Simulation summary

* As dangling bond (backed by one Al, one Ga and one In) near the interface of Al2O3 on As-terminated In0.5Ga0.5As(001), 1.0 Å into the In0.5Ga0.5As from interface 2, the lower As-terminated (001) face of In0.5Ga0.5As against Al2O3, total charge 0, reaction: As• + H2O → As-OH + H: HISS (remark: one path at one site in one model; the dangling bond's spin starts on another atom; a route with other bond changes is lower; the released atom ends up bonded, not free; an end point may not be fully relaxed; more than one step, with one saddle converged; the path dips below its start; HSE06 and r2SCAN have different tops; not checked against measurements) barrier for the forward reaction 0.95 eV
* O vacancy near the Al2O3/4H-SiC(0001) interface, 0.8 Å into the amorphous Al2O3 from interface 1, the Si face, (0001), of 4H-SiC against Al2O3, total charge +2, reaction: H in the O vacancy + H on a nearby anion → the vacancy + H2: r2SCAN meta-GGA (remark: one path at one site in one model; not checked against measurements) barrier for the forward reaction 0.71 eV, activation energy for the reverse reaction, E_a,r 0.30 eV, E_FS − E_IS 0.41 eV
* an N vacancy near the interface of Si3N4 on the polar faces of Al0.25Ga0.75N, 0.8 Å into the Al0.25Ga0.75N from interface 2, the N face, (000-1), of Al0.25Ga0.75N against Si3N4, total charge +2, reaction: H in the N vacancy → the vacancy + H on a nearby anion: HISS (remark: one path at one site in one model; not checked against measurements) barrier for the forward reaction 2.17 eV, activation energy for the reverse reaction, E_a,r 3.61 eV, E_FS − E_IS -1.44 eV
* SiO2/Si0.5Ge0.5(001) strained to Si, Si dangling bond (backed by two Si and one Ge, a centre of the Pb family) near the interface, 0.9 Å into the Si0.5Ge0.5 from interface 1, total charge 0, reaction: Si-H → bare Si + H in a nearby bond: HISS (remark: one path at one site in one model; more than one step, with one saddle converged; the same calculation in HSE06 missed its lab check) barrier for the forward reaction 2.85 eV
* oxygen vacancy (V_O) close to the interface of SnO(001) with amorphous Al2O3, 2.7 Å into the SnO from interface 1, total charge 0, reaction: the O vacancy + H2 → 2 H on its cations: HISS (remark: one path at one site in one model; not checked against measurements) barrier for the forward reaction 1.14 eV, activation energy for the reverse reaction, E_a,r 0.94 eV, E_FS − E_IS 0.19 eV
* SiO2/Si0.75Ge0.25(110) strained to Si, Si dangling bond (backed by three Si, a centre of the Pb family) near the interface, 0.7 Å into the Si0.75Ge0.25 from interface 2, total charge 0, reaction: Si-H + HF → Si-F + H2: HISS (remark: one path at one site in one model; an end point may not be fully relaxed; the path dips below its start; not checked against measurements) barrier for the forward reaction 1.55 eV
* trivalent Si center back-bonded to two N atoms and one O atom near the Si(001)/Si4O5N2 interface, 1.9 Å into the amorphous Si4O5N2 from interface 1, total charge 0, reaction: Si-H + H2S → Si-SH + H2: HISS (remark: one path at one site in one model; an end point may not be fully relaxed; not checked against measurements) barrier for the forward reaction 2.52 eV
* regular Si-O bond near the SiO2/Si(001) interface, 0.5 Å into the Si from interface 1, total charge 0, reaction: Si-O + H2 → Si-H + H-O: r2SCAN meta-GGA (remark: one path at one site in one model; not checked against measurements) barrier for the forward reaction 2.10 eV, activation energy for the reverse reaction, E_a,r 1.09 eV, E_FS − E_IS 1.01 eV